crystal  symmetry  case  functional  remark  classical e⁻ capture barrier (CCD curve crossing, q_initial = 0) [eV]  activation barrier for capture of an electron at charge 0, Marcus model [eV]
monoclinic HfO2  P2_1/c, No. 14  defect pair of substitutional scandium on the hafnium site and an oxygen vacancy (Sc(Hf)–V(O)), 3-fold Hf-coordinated O site, mean distance 2.08 Å, total magnetic moment 1 μB for q = 0 and 0 μB for q = -1, metastable configuration for q = -1  DD-r2SCAN  such barriers missed their lab check, and real ones can be far lower  0.08  0.06